- amorphous InGaZnO4 generated with a cooling rate of 3 K/ps, Zn atom (bonded to 4 O; 3.87 Å from the defect) at an O vacancy (charge +2; the missing O was bonded to 1 In, 1 Ga and 2 Zn; nearest metals Zn at 2.1 Å, In at 2.2 Å, Zn at 2.3 Å, Ga at 2.6 Å and Ga at 3.6 Å): LAK on r²SCAN geometries (remark: such values missed their lab check; a learned potential made the glass; includes a lasting rearrangement of the glass) ⁶⁷Zn quadrupole coupling C_Q (eQV_zz/h) -20.4 MHz